Simulation summary

WC gives Ga2Al2N3As in #156 (under an applied pressure of 10 GPa) an average DOS within approximately ±0.2 eV of the Fermi level of 0.145 states/eV per atom. r²SCAN+rVV10 predicts that Ta3MnRh4 in I4/mmm has an average DOS within approximately ±0.2 eV of the Fermi level of 0.689 states/eV per atom, a spin polarization near the Fermi level of -9.85 % and a maximum local spin moment of 3.707 μ_B.